{"compound": "Zr(CH2)(CH3)* on Al-terminated D0₂₃ (tI16) ZrAl3(110)", "method": "rev-vdW-DF2", "d_min(Zr–Al), adsorbate Zr to surface Al [Å]": 2.64, "shortest zirconium-zirconium bond from adsorbate to surface [Å]": 3.60, "d_min(C–Al), adsorbate C to surface Al [Å]": 2.10, "r_max(Zr–C), adsorbate-internal bonds [Å]": 2.33, "d_Zr–H of the adsorbed species [Å]": 2.28, "r_max(C–H), adsorbate-internal bonds [Å]": 1.12}